| compound | symmetry | method | bulk modulus K [GPa] |
|---|---|---|---|
| MgZrCu2 | Fm-3m | DFT (r2SCAN) | 110 |
| La2Co2Rh3B4 | Fmmm | DFT (r2SCAN) | 184 |
| Sr2PtRuO6 | C2/m | DFT (r2SCAN) | 131 |
| K2ZrSnSe4 | P2/m | r2SCAN+rVV10 | 40 |
| Pb2InI5 | I4/mcm | r2SCAN+rVV10 | 21 |
| Ni4Ir | I4/m | DFT (r2SCAN) | 239 |
| Cs2KPaSe4 | P2/m | r2SCAN+rVV10 | 27 |
| Hf3Zr3PtBi2 | P-62m | DFT (r2SCAN) | 122 |